DFT results

| Formula | Symmetry | Method | Remark | K_0 [GPa] |
|---|---|---|---|---|
| HfPdCu intermetallic | P4/mmm, tetragonal | MACE-MPA-0 (machine-learned potential) | - | 141 |
| Fe5Ni7 | C2/m | EAM (force field) | - | 146 |
| BaMgAg2In2 | P-3m1 | DFT (PBEsol) | - | 48 |
| CsRb₃Cd₂Sn₂ intermetallic | Pm, monoclinic | DFT (PBEsol) | - | 13 |
| Cs2NaLi2Br5 | C2/m | PET-OMat-S+D3(BJ) (machine-learned potential) | - | 16 |
| gadolinium scandium oxide | P2₁/m, monoclinic | DFT (r2SCAN) | - | 87 |
| Co₂PtNi₂ intermetallic | R3̄m, rhombohedral | PET-OMat-S (machine-learned potential) | - | 194 |
| Y₃Cu₄Si₂ (yttrium copper silicide) | C2/m, monoclinic | DFT (PBEsol) | - | 98 |
| Fe₂Co₅Pd₅ intermetallic | C2/m, monoclinic | PET-OMat-S (machine-learned potential) | - | 143 |
| Ru2CoNi3 | P3m1 | PET-OMat-S (machine-learned potential) | - | 219 |
| LaIrSb (lanthanum iridium antimonide) | P6̄2m, hexagonal | MACE-MPA-0 (machine-learned potential) | - | 100 |
| Sb₄As₂Se₃ | C2/m, monoclinic | SevenNet-l3i5 (machine-learned potential) | doubtful: it relaxed to a cell whose proportions differ from the given one's by over 8% | 18 |